We ran DFT-HSE06 on the (001) surface plane of BaMoO₄ (barium molybdate) in P2₁/m (t_film = 22.4 Å) and found that its average nearest-neighbor distance is 1.889 Å, its film thickness (nucleus to nucleus) is 20.25 Å and its smallest interatomic separation is 1.737 Å.

We ran DFT-r2SCAN on MnPt₇Ge₂(100) in I4/mmm (t_film = 3.9 Å) and found that its average nearest-neighbor distance is 2.497 Å, its film thickness (nucleus to nucleus) is 2.438 Å and its smallest interatomic separation is 2.469 Å.

When the (010) surface of La2YRhPd2Sn3 in Amm2 (6.5 Å film) is calculated with DFT-r2SCAN, the average nearest-neighbor distance is 2.815 Å, the film thickness (nucleus to nucleus) is 5.145 Å and the smallest interatomic separation is 2.711 Å.

When the (010) surface of Ta3Nb2C5 in Immm (6.7 Å film) is calculated with DFT-r2SCAN, the average nearest-neighbor distance is 2.160 Å, the film thickness (nucleus to nucleus) is 4.662 Å and the smallest interatomic separation is 2.079 Å.